Computed values

AcInO₃ (space group #62)
functional: DFT (r2SCAN)
density: 8.79 g/cm3
E_compound − E_competing phases: -63 meV atom⁻¹
energy of cohesion: 5.68 eV per atom

IrCu₂Zn (space group #12)
functional: DFT (r2SCAN)
density: 12.44 g/cm3
E_compound − E_competing phases: 70 meV atom⁻¹
energy of cohesion: 4.13 eV per atom
DOS at EF: 0.54 per eV per atom